Computed values

Compound & Symmetry & Theory & Volume [Å³ per atom] \\
\hline
Tb₂CuInC & P4/mmm, no. 123 & SevenNet-0 (machine-learned potential) & 20.4 \\